DFT results

Q: What does r2SCAN give for Nb2BeBP (space group P-6m2)?
A: The enthalpy of formation is -0.8 eV atom⁻¹.

Task: estimate the PBEsol result for tetragonal BaBeNiP2 (space group No. 119).
Answer: enthalpy of formation -0.8 eV atom⁻¹

Q: What does r²SCAN+rVV10 give for tetragonal CeClN (space group No. 129)?
A: The enthalpy of formation is -2.2 eV atom⁻¹.

Task: estimate the r²SCAN+rVV10 result for tetragonal HgLi2S2 (space group No. 115).
Answer: enthalpy of formation -0.9 eV atom⁻¹

Task: estimate the r²SCAN+rVV10 result for Tl2AgScF6 (space group Fm-3m).
Answer: enthalpy of formation -2.7 eV atom⁻¹

Q: What does r²SCAN+rVV10 give for trigonal As6Mg7Sr2 (space group No. 164)?
A: The enthalpy of formation is -1.0 eV atom⁻¹.

Q: What does HSE06 give for cubic Cs3Sb (space group Fm-3m)?
A: The enthalpy of formation is -0.4 eV atom⁻¹.

Q: What does r2SCAN give for hexagonal Co2H6La (space group No. 191) (no spin)?
A: The enthalpy of formation is -0.3 eV atom⁻¹.

Task: estimate the r²SCAN+rVV10 result for BiSbCl4 (space group P1).
Answer: enthalpy of formation -0.9 eV atom⁻¹

Task: estimate the r²SCAN+rVV10 result for Cs2Sn2S5 (space group C2/c).
Answer: enthalpy of formation -0.9 eV atom⁻¹

Q: What does HSE06 give for monoclinic AsO4P (space group No. 4)?
A: The enthalpy of formation is -1.8 eV atom⁻¹.

Task: estimate the r2SCAN result for Cs3Rh6Bi2As4 (space group I4/mmm).
Answer: enthalpy of formation -0.6 eV atom⁻¹

Task: estimate the r2SCAN result for monoclinic LaN2 (space group No. 15).
Answer: enthalpy of formation -1.0 eV atom⁻¹

Task: estimate the r²SCAN+rVV10 result for tetragonal Pt2Si2Sr (space group No. 129).
Answer: enthalpy of formation -1.0 eV atom⁻¹

Q: What does r2SCAN give for Pt2CuZn (space group P4/mmm)?
A: The enthalpy of formation is -0.4 eV atom⁻¹.

Task: estimate the r²SCAN+rVV10 result for monoclinic F2OSn (space group No. 15).
Answer: enthalpy of formation -2.4 eV atom⁻¹